Calculated properties

Calculations on YRu2Ga2 in I4/mmm, no. 139 with r2SCAN yield an interband ε_2 at 3 eV of 10 and an interband ε_2 at 5 eV of 6.8.
Calculations on Ba2Pt3O8 in R-3m with r2SCAN shifted to the HSE06 gap yield a long-wavelength refractive index of 2.22, a clamped-ion dielectric permittivity ε(∞) of 4.92, an optical constant n at 589 nm of 2.34, a double refraction at long wavelengths of 0.245, a birefringence at 589 nm of 0.332 and a photon energy at which the direct absorption coefficient reaches 1 μm⁻¹ of 2.99 eV.
Calculations on monocalcium phosphate (CaH4P2O8) in P-1, no. 2 with r2SCAN shifted to the HSE06 gap yield a photon energy at which the direct absorption coefficient reaches 1 μm⁻¹ of 8.36 eV, a theoretical absorption onset relative to the band gap of 0.64 eV, a photon energy at which the direct absorption coefficient reaches 10 μm⁻¹ of 9.27 eV, a direct contribution to the absorption coefficient at 589 nm of 0.00 per μm and an ideal solar cell efficiency for a 0.5 μm thick absorber with direct absorption only of 0.0 %.
With r2SCAN+U, we obtain for Rb2CeCoO4 in I-4 a hole effective mass in the ab plane of 6.6 m₀ and a hole effective mass along the c axis of 7.8 m₀.
With r2SCAN + SOC, we obtain for C3H4N6O2 in P2_1/c, no. 14 a band gap E_g including spin-orbit coupling (r2SCAN) of 3.60 eV.
Calculations on CuFeAu2O6 in C2/c, no. 15 with r2SCAN+U yield a band gap pressure coefficient of 3.7 meV/GPa, a theoretical volume deformation potential of the band gap a_V of -0.50 eV, a theoretical a_V (lowest direct gap) of -0.65 eV, a logarithmic derivative of the magnetic moment with respect to volume of 0.10 and a B of 134 GPa.
Calculations on K3NaHg2F9 in P-3m1 with r2SCAN yield a plasma energy of 0.74 eV, an RMS Fermi velocity of 1.57 ×10⁵ m/s, a ρ_0λ product of 149 ×10⁻¹⁶ Ω m², a lowest plasma frequency ω_p of 0.45 eV, a maximum plasma frequency of 0.85 eV and a product of resistivity and electron mean free path along the most favourable axis of 118 ×10⁻¹⁶ Ω m².
With r2SCAN, we obtain for Mn2Pd3Cu2 in C2/m, no. 12 a magnetic moment per atom of 0.0 Bohr magnetons per atom.